CMnN₂Si₂ (P6₃mc) was studied in r²SCAN, where its density ρ equals 3.95 g/cm^3 and its E_coh per atom equals 5.71 eV/atom.
Within r²SCAN, Mg₁₂N₃Sc₂ (R3̄m) is found to have a density ρ of 2.22 g/cm^3, a decomposition energy ΔE_d (compound minus competing phases) of 28 meV atom⁻¹, an E_coh per atom of 3.15 eV/atom and an electronic density of states at the Fermi level N(E_F) of 0.24 per eV per atom.
Within r²SCAN, PRuV (F4̄3m) is found to have a density ρ of 6.88 g/cm^3, a decomposition energy ΔE_d (compound minus competing phases) of 168 meV atom⁻¹ and an E_coh per atom of 5.41 eV/atom.
Within r²SCAN, AlBCaS₄ (Ama2) is found to have a density ρ of 2.46 g/cm^3, a decomposition energy ΔE_d (compound minus competing phases) of 33 meV atom⁻¹ and an E_coh per atom of 4.70 eV/atom.
Within r²SCAN, Ag₃S₄Sb (Pmn2₁) is found to have a density ρ of 4.92 g/cm^3, a decomposition energy ΔE_d (compound minus competing phases) of 9 meV atom⁻¹ and an E_coh per atom of 3.05 eV/atom.
KNbSe₂ (P6̄m2) was studied in r2SCAN+rVV10, where its density ρ equals 5.34 g/cm^3, its decomposition energy ΔE_d (compound minus competing phases) equals 12 meV atom⁻¹ and its E_coh per atom equals 4.47 eV/atom.
Within HSE06+D3, α-OSn (P4/nmm) is found to have a density ρ of 6.81 g/cm^3 and a decomposition energy ΔE_d (compound minus competing phases) of 59 meV atom⁻¹. Measurements on OSn (P4/nmm) find a density of 6.446 g/cm³ (tetragonal).
Cu₇Ge₈MgO₂₄ (P2/m) was studied in GGA-PBEsol, where its density ρ equals 4.81 g/cm^3 and its decomposition energy ΔE_d (compound minus competing phases) equals 79 meV atom⁻¹.
Ge₄Pb₃SnTe₈ (Cm) was studied in r2SCAN+rVV10, where its density ρ equals 7.05 g/cm^3, its decomposition energy ΔE_d (compound minus competing phases) equals 41 meV atom⁻¹ and its E_coh per atom equals 3.28 eV/atom.
MnBe3 (P63/mmc) was studied in r²SCAN, where its density ρ equals 3.79 g/cm^3, its decomposition energy ΔE_d (compound minus competing phases) equals 82 meV atom⁻¹, its E_coh per atom equals 3.76 eV/atom and its electronic density of states at the Fermi level N(E_F) equals 0.29 per eV per atom.
C (Immm) was studied in r2SCAN+rVV10, where its density ρ equals 1.95 g/cm^3, its decomposition energy ΔE_d (compound minus competing phases) equals 426 meV atom⁻¹ and its E_coh per atom equals 7.28 eV/atom. When it is measured, the density is 2.25 g/cm³ (3D-polymerized body-centred orthorhombic, phase C, polycrystal, quenched from 13 GPa, 670 K, direct density measurement). When C (phase not stated) is measured, the cohesive energy is 7.4 eV per atom.
Hg (Im3̄m) was studied in r²SCAN, where its density ρ equals 12.33 g/cm^3, its decomposition energy ΔE_d (compound minus competing phases) equals -7 meV atom⁻¹, its E_coh per atom equals 0.47 eV/atom and its electronic density of states at the Fermi level N(E_F) equals 0.19 per eV per atom. When Hg (solid, R-3m) is measured, the density is 14.19 g/cm³ (solid, below melting point) and the cohesive energy is 68 kJ/mol.
AlCoFeSi (F4̄3m) was studied in GGA-PBEsol, where its density ρ equals 6.63 g/cm^3, its decomposition energy ΔE_d (compound minus competing phases) equals 21 meV atom⁻¹ and its electronic density of states at the Fermi level N(E_F) equals 0.42 per eV per atom.
Cu₄Li₂S₈TaV (P4̄2m) was studied in HSE, where its density ρ equals 3.43 g/cm^3 and its decomposition energy ΔE_d (compound minus competing phases) equals 13 meV atom⁻¹.
Hf₂MgN₆Sc₂Ti (C2/m) was studied in r²SCAN, where its density ρ equals 7.60 g/cm^3, its decomposition energy ΔE_d (compound minus competing phases) equals 32 meV atom⁻¹, its E_coh per atom equals 6.59 eV/atom and its electronic density of states at the Fermi level N(E_F) equals 0.24 per eV per atom.
Within r2SCAN+rVV10, CH₂B₃N₃ (Pmm2) is found to have a density ρ of 2.01 g/cm^3, a decomposition energy ΔE_d (compound minus competing phases) of 12 meV atom⁻¹ and an E_coh per atom of 6.07 eV/atom.